DFT results

Re(0001) on Mo2C(101) (ζ-Fe2N structure) by r²SCAN+rVV10 => reversible work per unit area to separate the interface into two free surfaces 4.52 J/m^2, work of adhesion Wad (at most 2γ_metal) 4.52 J/m^2, Young contact angle θY 65.8 °, interfacial spacing d 1.94 Å
vertical BiOI/MoSeS heterostructure of monolayers by HSE06 with r²SCAN's spin-orbit shift => calculated band gap Eg of the bottom layer 1.94 eV, calculated band gap Eg of the top layer 2.01 eV
film of tetragonal ZrS(001) on cubic LiCl(100) by r²SCAN+rVV10 with HSE06 band edges (remark: this method failed a lab check: a barrier's change between two metals on one substrate) => electron injection barrier 2.56 eV, hole injection barrier 5.34 eV
monoclinic NdS2(100)/tetragonal InGaP2(001) [zincblende (100)] stack by r²SCAN+rVV10 with HSE06 band edges (remark: 4f levels left out) => Ev(film) - Ev(substrate) -0.844 eV, Ec(film) - Ec(substrate) -1.61 eV
rhombohedral KLaO2(0001)/monoclinic MgV2O6(001) stack by r²SCAN+rVV10 with HSE06 band edges => Ev(film) - Ev(substrate) 2.75 eV, Ec(film) - Ec(substrate) 3.89 eV
bcc Ta(110)/cubic ZrOS(110) by r²SCAN+rVV10 => minimum interfacial distance 2.14 Å, interface dipole potential 0.787 eV
monoclinic V2O5(001)/cubic Ge(111) by r²SCAN+rVV10 => work per unit area to separate the interface into two free surfaces 1.29 J/m^2, minimum interfacial distance 1.87 Å, interface dipole potential 1.93 eV
P-3m1 PtS2(0001) on R-3c Al2O3(0001) by r²SCAN+rVV10 => work per unit area to separate the interface into two free surfaces 0.493 J/m^2, minimum interfacial distance 2.56 Å, interface dipole potential -0.345 eV